Simulation summary

Within r2SCAN meta-GGA, La3Ni6Zn5 (space group Immm) is found to have a formation energy of -0.34 eV per atom. Within r2SCAN meta-GGA, Fe2Ni3 (space group C2/m) is found to have a formation energy of -0.07 eV per atom. Rb2Np3Te6 (space group C2/m) was studied in r2SCAN meta-GGA, where its formation energy equals -1.42 eV per atom. Hf2N3Ti2 (space group C2/m) was studied in r2SCAN meta-GGA, where its formation energy equals -1.75 eV per atom. In3AsP2 (space group Cc) was studied in r²SCAN+rVV10, where its formation energy equals -0.35 eV per atom. HfN3Sc2 (space group P-3m1) was studied in r2SCAN meta-GGA, where its formation energy equals -2.16 eV per atom. Within r2SCAN meta-GGA, C11b Al2Fe is found to have a formation energy of -0.26 eV per atom. Experiment gives Al2Fe (P-1) a formation enthalpy of -18.9 kcal/mol (298 K). Within r2SCAN meta-GGA, Au3Li3Sn2 (space group R3m) is found to have a formation energy of -0.45 eV per atom. Within r²SCAN+rVV10, InLa3Te2 (space group Immm) is found to have a formation energy of -1.43 eV per atom. ZrMoP (space group P-62m) was studied in r2SCAN meta-GGA, where its formation energy equals -1.07 eV per atom. C3Hf5V (space group C2/m) was studied in r2SCAN meta-GGA, where its formation energy equals -0.61 eV per atom. AgHf2O12P3 (space group R-3c) was studied in r2SCAN meta-GGA, where its formation energy equals -2.78 eV per atom.